First-principles data

single W atom adsorbed on a pseudomorphic Rh bilayer on Ir(111) by RPBE (remark: not checked against measurements; the added element's arrangement is assumed) → hopping diffusion barrier in the easiest direction 0.499 eV
a 3-atom Re cluster on β-Si3N4(10-10) with 4.5 NH2 and 4.5 NH per nm², lowest form found, unreacted with the surface by PBEsol (remark: the same calculation in r2SCAN+rVV10 missed its lab check; may include a change of the surface itself; rests on an intact structure that is metastable against reacting with the surface) → binding energy per atom against isolated adatoms (positive if bound) 3.61 eV, energy to detach one atom as an isolated adatom 5.09 eV, energy per atom relative to the bulk metal 4.50 eV, binding energy per atom against free atoms (positive if bound) 4.29 eV